{"formula": "ordered PbS0.25Se0.25Te0.5", "sg": "R3m", "xc": "rMS-RPBEl", "hole mass (harmonic mean over directions) [m_e]": 0.827}